Simulation summary

triclinic Ru₃Ga₄ [P-1], Al_Ga (6-fold site), -0.5% biaxial strain in the (100) plane, 1/20 doping by PBEsol -> near-Fermi-level density of states (DOS, window half-width ≈ 0.4 eV) 0.715 states/eV per atom
rhombohedral Au₅CuSn₆ [R-3] by optB86b-vdW -> near-Fermi-level density of states (DOS, window half-width ≈ 0.4 eV) 0.350 states/eV per atom
cubic Fe [Fm-3m] by r2SCAN (remark: doubtful) -> near-Fermi-level density of states (DOS, window half-width ≈ 0.4 eV) 1.613 states/eV per atom, VRH shear modulus G 186.0 GPa, modulus of elasticity (Hill average) 466.2 GPa, single-crystal elastic constant C11 458.8 GPa, single-crystal elastic constant C12 243.2 GPa, single-crystal elastic constant C44 268.0 GPa [measured: Fe (Im-3m): shear modulus 80.26 GPa (298 K, 99.9% Fe); Fe (bcc, Im-3m): Young's modulus 200 GPa (298 K)]
tetragonal AgCuIn₄ [I422] by PBEsol (remark: doubtful) -> near-Fermi-level density of states (DOS, window half-width ≈ 0.4 eV) 0.377 states/eV per atom
B1 VC by PBEsol -> near-Fermi-level density of states (DOS, window half-width ≈ 0.4 eV) 0.553 states/eV per atom
tetragonal Co₃Pt₂Cu₃ [P4mm], Ir_Pt (next to 4 Co and 8 Cu), doped with 25% iridium by r2SCAN -> near-Fermi-level density of states (DOS, window half-width ≈ 0.4 eV) 0.648 states/eV per atom, spin polarisation in the vicinity of the Fermi level -57.06 %, M_tot per cell 13.75 Bohr magnetons, highest spin magnetic moment among all atomic sites 2.071 Bohr magnetons
TaTiGe2Si2 [F222] by WC -> near-Fermi-level density of states (DOS, window half-width ≈ 0.4 eV) 0.297 states/eV per atom
Li2AuGa [F-43m], Cd substituting for Ga, 1 in 8 by LAK -> near-Fermi-level density of states (DOS, window half-width ≈ 0.4 eV) 0.278 states/eV per atom
Mo₂GaC MAX phase [P6₃/mmc], v_Mo[0], 32-atom supercell by PBEsol -> near-Fermi-level density of states (DOS, window half-width ≈ 0.4 eV) 0.535 states/eV per atom
cubic Sr₂CrHfO₆ [Fm-3m], Sc_Cr, 1/4 substitution by PBEsol -> near-Fermi-level density of states (DOS, window half-width ≈ 0.4 eV) 0.259 states/eV per atom, spin polarisation in the vicinity of the Fermi level 99.79 %, M_tot per cell 5.002 Bohr magnetons, highest spin magnetic moment among all atomic sites 1.612 Bohr magnetons
trigonal Sn₃Si₅ [P3m1] by r²SCAN+rVV10 -> near-Fermi-level density of states (DOS, window half-width ≈ 0.4 eV) 0.065 states/eV per atom
rock salt YSb, As_Sb, 1/16 substitution by PBEsol -> near-Fermi-level density of states (DOS, window half-width ≈ 0.4 eV) 0.166 states/eV per atom
monoclinic SnSi₄Ge₅ [Cm], v_Ge[0] (site 2 of 5), 30-atom supercell by rev-vdW-DF2 -> near-Fermi-level density of states (DOS, window half-width ≈ 0.4 eV) 0.208 states/eV per atom
Pt [Fm-3m], neutral Pt vacancy, 27-atom cell by optB86b-vdW -> near-Fermi-level density of states (DOS, window half-width ≈ 0.4 eV) 1.420 states/eV per atom
tetragonal Mo₄FeCoB₄ [P4/m] by PBE -> near-Fermi-level density of states (DOS, window half-width ≈ 0.4 eV) 0.631 states/eV per atom, spin polarisation in the vicinity of the Fermi level -8.49 %, highest spin magnetic moment among all atomic sites 1.888 Bohr magnetons
tetragonal ZrTi₂N₃ [I4/mmm], v_N[0] (next to 5 Ti and 1 Zr), 30-atom supercell by BLYP -> near-Fermi-level density of states (DOS, window half-width ≈ 0.4 eV) 0.445 states/eV per atom
CuTe, Cl_Te in a sheet, doped with 25% chlorine by PBE -> near-Fermi-level density of states (DOS, window half-width ≈ 0.4 eV) 0.557 states/eV per atom
cubic NaZn₁₃ [Fm-3c], v_Zn[0] (10-fold site), 28-atom supercell by PBEsol -> near-Fermi-level density of states (DOS, window half-width ≈ 0.4 eV) 0.244 states/eV per atom
orthorhombic Mo₅B₆ [Cmmm], vanadium dopant on a Mo site (site 1 of 3), doped with 20% vanadium by r²SCAN+SOC -> near-Fermi-level density of states (DOS, window half-width ≈ 0.4 eV) 0.391 states/eV per atom
orthorhombic TaNb₃C₄ [Pmm2] by PBE -> near-Fermi-level density of states (DOS, window half-width ≈ 0.4 eV) 0.232 states/eV per atom
Al [Fm-3m] by LDA -> near-Fermi-level density of states (DOS, window half-width ≈ 0.4 eV) 0.410 states/eV per atom
Cu₃SnO₄, ultrathin sheet by PBE+D3 -> near-Fermi-level density of states (DOS, window half-width ≈ 0.4 eV) 0.440 states/eV per atom
orthorhombic HFeSe₂ [Pnnm], Mg_Fe, (001) biaxial strain ε∥ = +0.8% (ordered-cell indexing), 12.5% Mg by PBEsol (remark: doubtful: the average over energy may be far from the value at the Fermi level itself, and can even change the other way) -> near-Fermi-level density of states (DOS, window half-width ≈ 0.4 eV) 0.585 states/eV per atom, spin polarisation in the vicinity of the Fermi level -20.10 %
trigonal WMoC₂ [P-3m1], In_Mo, doped with 25% indium by LDA -> near-Fermi-level density of states (DOS, window half-width ≈ 0.4 eV) 0.311 states/eV per atom